Computed values

rev-vdW-DF2 gives an ordered monolayer of the thiol C11H25NS (R-SH → RS* + ½ H2, R = 11-aminoundecyl) on bare Al(111) (4.84 molecules per nm², 1 per cell) (remark: not checked against measurements) a Φ_bare of 4.32 eV.